Simulation summary

Crystal & Symmetry & Method & Result \\
\hline
PrGa & Cmcm & r2SCAN & colour parameter L* 72; CIELAB a* 2; b* 0.00; CIELAB chroma 2 \\
K$_2$O$_{12}$P$_4$Pb & No. 82 & r2SCAN & average K Bader charge 0.90 e; average Pb Bader charge 1.58 e; average P Bader charge 3.85 e; average O Bader charge -1.57 e \\
Ag3InF6 & R-3c & r2SCAN & number of electrons in occupied 4d states per Ag atom 9.9; DOS-weighted average of E − E$_{VBM}$ over occupied Ag 4d states -0.78 eV; number of electrons in occupied 5s states per In atom 0.4; DOS-weighted average of E − E$_{VBM}$ over occupied In 5s states -6.29 eV; number of electrons in occupied 5p states per In atom 0.5; DOS-weighted average of E − E$_{VBM}$ over occupied In 5p states -4.75 eV \\
B$_2$Fe$_2$O$_5$ & No. 2 & r2SCAN+U & pressure derivative of the band gap 5.4 meV/GPa; calculated band gap volume deformation potential -0.65 eV; calculated direct-gap volume deformation potential a$_V$ 2.25 eV; d(log moment)/d(log volume) 0.02; bulk modulus under hydrostatic loading 119 GPa \\